Simulation summary

Calculations on Mn2Cu5O6 (space group P-31m) with PBE+U yield a formation energy of -1.20 eV per atom.